{"formula": "tetragonal Cl4 H1 Na5", "sg": "I4/mmm", "case": "V(Na) (q = 0) (next to 2 Cl and 4 H), 30-atom cell", "xc": "DFT-r2SCAN", "total magnetization of the cell [Bohr magnetons]": 1}
{"formula": "monoclinic La5 N1 S4", "sg": "C2/m", "case": "Gd(La) (site 2 of 3), 1 in 15", "xc": "HISS", "total magnetization of the cell [Bohr magnetons]": 7.025, "largest on-site spin moment [Bohr magnetons]": 7.013}